{"compound": "clean (100) surface of TiN", "system": "inhibitor layer of butylsilane (bound by SiH3(nBu) → SiC4H11* + ½ H2), 1.78 nm² surface unit cell", "method": "RPBE//r2SCAN+rVV10", "remark": "r2SCAN+rVV10 missed its lab check on layers' densities and losses", "coverage-dependent reaction energy per added molecule (0 to 0.6 molecules per nm²) [eV]": 0.51, "coverage-dependent reaction energy per added molecule (0.6 to 1.1 molecules per nm²) [eV]": 0.68, "coverage-dependent reaction energy per added molecule (1.1 to 1.7 molecules per nm²) [eV]": 0.55, "coverage-dependent reaction energy per added molecule (1.7 to 2.2 molecules per nm²) [eV]": 0.94}
{"compound": "pristine W(110)", "system": "ordered monolayer of the carboxylic acid C13H26O2 (R-COOH → RCOO* + ½ H2, R = dodecyl)", "method": "optB88-vdW on rev-vdW-DF2 geometries", "remark": "not checked against measurements; a small difference, which magnifies errors", "ΔE_rxn per additional molecule for a coverage change from 4.04 to 4.72 nm⁻² (exothermic if negative) [eV]": -4.0}
{"compound": "amorphous SiO2 with 4.1 OH per nm²", "system": "inhibitor layer of (3-aminopropyl)triethoxysilane (bound by APTES + H* → SiC7H18NO2* + C2H6O), 1.45 nm² cell", "method": "optB88-vdW//r2SCAN+rVV10", "remark": "r2SCAN+rVV10 missed its lab check on layers' densities and losses; one patch of a glass that a learned potential made; the slab has a lower form", "coverage-dependent reaction energy per added molecule (0 to 0.7 molecules per nm²) [eV]": -1.57, "coverage-dependent reaction energy per added molecule (0.7 to 1.4 molecules per nm²) [eV]": -1.60, "coverage-dependent reaction energy per added molecule (1.4 to 2.1 molecules per nm²) [eV]": -0.40}
{"compound": "amorphous Si₃N₄ film surface with NH₂ and NH site densities of 4.3 and 4.3 nm⁻², respectively", "system": "inhibitor layer of dichlorodimethylsilane (bound by SiMe2Cl2 + H* → SiC2H6Cl* + HCl), 1.16 nm² surface unit cell", "method": "HSE06-D3(BJ)//r2SCAN+rVV10", "remark": "r2SCAN+rVV10 missed its lab check on layers' densities and losses; one patch of a glass that a learned potential made; the slab has a lower form", "coverage-dependent reaction energy per added molecule (0 to 0.9 molecules per nm²) [eV]": -0.38, "coverage-dependent reaction energy per added molecule (0.9 to 1.7 molecules per nm²) [eV]": -0.15, "coverage-dependent reaction energy per added molecule (1.7 to 2.6 molecules per nm²) [eV]": 0.05, "coverage-dependent reaction energy per added molecule (2.6 to 3.4 molecules per nm²) [eV]": 0.78}
{"compound": "amorphous Ta₂O₅ surface with an OH density of 4.7 nm⁻²", "system": "inhibitor layer of bis(dimethylamino)dimethylsilane (bound by SiMe2(NMe2)2 + H* → SiC4H12N* + C2H7N), 1.27 nm² surface unit cell", "method": "ωB97M-V//r2SCAN+rVV10", "remark": "r2SCAN+rVV10 missed its lab check on layers' densities and losses; one patch of a glass that a learned potential made; the slab has a lower form", "coverage-dependent reaction energy per added molecule (0 to 0.8 molecules per nm²) [eV]": -1.62, "coverage-dependent reaction energy per added molecule (0.8 to 1.6 molecules per nm²) [eV]": -1.58, "coverage-dependent reaction energy per added molecule (1.6 to 2.4 molecules per nm²) [eV]": -1.09, "coverage-dependent reaction energy per added molecule (2.4 to 3.1 molecules per nm²) [eV]": -0.98, "coverage-dependent reaction energy per added molecule (3.1 to 3.9 molecules per nm²) [eV]": 0.30}
{"compound": "bare Cu(111) surface", "system": "inhibitor layer of trimethoxy(phenyl)silane (bound by SiPh(OMe)3 → SiC9H13O3* + ½ H2), 1.48 nm² surface unit cell", "method": "r2SCAN+rVV10", "remark": "this method missed its lab check on layers' densities and losses; this layer may not form", "coverage-dependent reaction energy per added molecule (0 to 0.7 molecules per nm²) [eV]": -0.49, "coverage-dependent reaction energy per added molecule (0.7 to 1.3 molecules per nm²) [eV]": -0.28}
{"compound": "amorphous Al2O3 with 7.2 OH per nm²", "system": "inhibitor layer of butanoic acid (bound by nPrCOOH + OH* → C4H7O2* + H2O), 1.11 nm² cell", "method": "rev-vdW-DF2//r2SCAN+rVV10", "remark": "r2SCAN+rVV10 missed its lab check on layers' densities and losses; one patch of a glass that a learned potential made; the slab has a lower form", "coverage-dependent reaction energy per added molecule (0 to 0.9 molecules per nm²) [eV]": -0.73, "coverage-dependent reaction energy per added molecule (0.9 to 1.8 molecules per nm²) [eV]": -0.82, "coverage-dependent reaction energy per added molecule (1.8 to 2.7 molecules per nm²) [eV]": -0.56, "coverage-dependent reaction energy per added molecule (2.7 to 3.6 molecules per nm²) [eV]": -0.32, "coverage-dependent reaction energy per added molecule (3.6 to 4.5 molecules per nm²) [eV]": -0.01, "coverage-dependent reaction energy per added molecule (4.5 to 5.4 molecules per nm²) [eV]": 0.64}
{"compound": "bare monoclinic WO3(001)", "system": "ordered monolayer of the thiol C12H23F3S (R-SH → RS* + H*, R = 12,12,12-trifluorododecyl, H* on a surface anion)", "method": "r2SCAN+rVV10 on rev-vdW-DF2 geometries", "remark": "not checked against measurements; a small difference, which magnifies errors; at one density or more, protons moved, so the layer isn't quite the equation's product", "ΔE_rxn per additional molecule for a coverage change from 1.84 to 3.69 nm⁻² (exothermic if negative) [eV]": -1.9}
{"compound": "uncoated GaN(101̄0) substrate", "system": "ordered monolayer of the thiol C12H26S (R-SH → RS* + H*, R = dodecyl, H* on a surface anion)", "method": "BEEF-vdW on rev-vdW-DF2 geometries", "remark": "not checked against measurements; a small difference, which magnifies errors", "ΔE_rxn per additional molecule for a coverage change from 2.43 to 3.04 nm⁻² (exothermic if negative) [eV]": -3.0, "ΔE_rxn per additional molecule for a coverage change from 3.04 to 4.06 nm⁻² (exothermic if negative) [eV]": -3.2}
{"compound": "Si(111), with one H on each top Si atom", "system": "ordered monolayer of the alkene C20H40 (Si-H* + R-CH=CH2 → Si-CH2CH2R*, R = octadecyl)", "method": "optB88-vdW on rev-vdW-DF2 geometries", "remark": "not checked against measurements; a small difference, which magnifies errors", "ΔE_rxn per additional molecule for a coverage change from 3.13 to 3.91 nm⁻² (exothermic if negative) [eV]": -3.9, "ΔE_rxn per additional molecule for a coverage change from 3.91 to 5.21 nm⁻² (exothermic if negative) [eV]": 0.0}
{"compound": "pristine m-ZrO₂(1̄11)", "system": "ordered monolayer of the thiol C10H5F17S (R-SH → RS* + H*, R = 1H,1H,2H,2H-perfluorodecyl, H* on a surface anion)", "method": "rev-vdW-DF2", "remark": "not checked against measurements; a small difference, which magnifies errors; at one density or more, protons moved, so the layer isn't quite the equation's product", "ΔE_rxn per additional molecule for a coverage change from 2.25 to 3.38 nm⁻² (exothermic if negative) [eV]": -1.4}
{"compound": "pristine Ru(0001)", "system": "ordered monolayer of the phosphonic acid C11H25O3P (R-PO(OH)2 → RPO3H* + ½ H2, R = undecyl)", "method": "BEEF-vdW on rev-vdW-DF2 geometries", "remark": "not checked against measurements; a small difference, which magnifies errors", "ΔE_rxn per additional molecule for a coverage change from 3.17 to 3.97 nm⁻² (exothermic if negative) [eV]": -2.8, "ΔE_rxn per additional molecule for a coverage change from 3.97 to 4.54 nm⁻² (exothermic if negative) [eV]": -1.2}
{"compound": "pristine Mo(110)", "system": "ordered monolayer of the phosphonic acid C11H23O3P (R-PO(OH)2 → RPO3H* + ½ H2, R = undec-10-enyl)", "method": "optB88-vdW on rev-vdW-DF2 geometries", "remark": "not checked against measurements; a small difference, which magnifies errors", "ΔE_rxn per additional molecule for a coverage change from 3.58 to 4.09 nm⁻² (exothermic if negative) [eV]": -4.4, "ΔE_rxn per additional molecule for a coverage change from 4.09 to 4.77 nm⁻² (exothermic if negative) [eV]": -5.2}
{"compound": "amorphous HfO2 with 6.7 OH per nm²", "system": "inhibitor layer of phenylphosphonic acid (bound by PhPO3H2 + OH* → PC6H5O3* + H* + H2O), 1.19 nm² cell", "method": "ωB97M-V//r2SCAN+rVV10", "remark": "r2SCAN+rVV10 missed its lab check on layers' densities and losses; one patch of a glass that a learned potential made; the first product reacted further", "coverage-dependent reaction energy per added molecule (0 to 0.8 molecules per nm²) [eV]": -1.96, "coverage-dependent reaction energy per added molecule (0.8 to 1.7 molecules per nm²) [eV]": -2.06, "coverage-dependent reaction energy per added molecule (1.7 to 2.5 molecules per nm²) [eV]": -2.28, "coverage-dependent reaction energy per added molecule (2.5 to 3.3 molecules per nm²) [eV]": -1.17, "coverage-dependent reaction energy per added molecule (3.3 to 4.2 molecules per nm²) [eV]": -0.14}
{"compound": "bare Cu2O(111)", "system": "ordered monolayer of the phosphonic acid C6H7O3P (R-PO(OH)2 → RPO3H* + H*, R = phenyl, H* on a surface anion)", "method": "r2SCAN+rVV10 on rev-vdW-DF2 geometries", "remark": "not checked against measurements; a non-stoichiometric surface may be more stable; a small difference, which magnifies errors; at one density or more, not every molecule is bonded to the surface; at one density or more, protons moved, so the layer isn't quite the equation's product; at one density or more, includes a rearrangement of the surface", "ΔE_rxn per additional molecule for a coverage change from 3.23 to 4.84 nm⁻² (exothermic if negative) [eV]": -2.0}
{"compound": "pristine Co(0001)", "system": "ordered monolayer of the carboxylic acid C5H10O2 (R-COOH → RCOO* + ½ H2, R = butyl)", "method": "optB88-vdW on rev-vdW-DF2 geometries", "remark": "not checked against measurements; a small difference, which magnifies errors", "ΔE_rxn per additional molecule for a coverage change from 3.81 to 4.76 nm⁻² (exothermic if negative) [eV]": -1.7, "ΔE_rxn per additional molecule for a coverage change from 4.76 to 5.44 nm⁻² (exothermic if negative) [eV]": -1.0}